Calculated properties

Crystal & Space group & Case & experiment & Functional & Result \\
\hline
NaCdBi & F-43m & - & - & SOGGA & lowest Γ-point phonon frequency excluding acoustic modes (imaginary reported as negative) 97.31 1/cm \\
lonsdaleite Si & - & +2% biaxial strain in the (11-20) plane & - & LDA & lowest Γ-point phonon frequency excluding acoustic modes (imaginary reported as negative) 102.5 1/cm \\
ZrSi2-type HfGe2 & - & +0.75% biaxial strain in the (001) plane & - & PET-MAD-S 1.6 (machine-learned potential) & lowest Γ-point phonon frequency excluding acoustic modes (imaginary reported as negative) 70.50 1/cm \\
InGa2Al3Sb6 & P3m1 & at 3 GPa & - & PBEsol & lowest Γ-point phonon frequency excluding acoustic modes (imaginary reported as negative) 24.49 1/cm \\
KNbO3 & R-3 & - & KNbO3 (Amm2): electronic permittivity = 4.5 (single crystal, at 1060 nm, square of refractive index at 1.06 um), refractive index = 2.2 (single crystal, at 633 nm); KNbO3 (orthorhombic, Amm2): size of the birefringence = 0.1789 (single crystal, at 532 nm) & r2SCAN+D3(BJ) & lowest Γ-point phonon frequency excluding acoustic modes (imaginary reported as negative) 117.5 1/cm; one-third of the trace of the high-frequency dielectric tensor 3.614; long-wavelength refractive index n∞ averaged over polarisation directions 1.901; double refraction (ne − no) -0.321 \\
Ga2AsSb & P-4m2 & - & - & r2SCAN & lowest Γ-point phonon frequency excluding acoustic modes (imaginary reported as negative) 46.93 1/cm; mean κ_lat (T = 300 K) 21.40 W m-1 K-1; phonon thermal conductivity perpendicular to the c-axis at 300 K 22.48 W m-1 K-1; κL along the c axis at 300 K 19.23 W m-1 K-1; mean phonon thermal conductivity κph at 300 K, excluding phonon-isotope scattering 21.83 W m-1 K-1 \\
CsCdTlF4 & I4mm & on the lattice of CsMgTlF4 & - & PET-MAD-S 1.6 (machine-learned potential) & lowest Γ-point phonon frequency excluding acoustic modes (imaginary reported as negative) -41.08 1/cm \\
Ga4Al2As5Sb & P3m1 & - & - & r2SCAN & lowest Γ-point phonon frequency excluding acoustic modes (imaginary reported as negative) 37.89 1/cm \\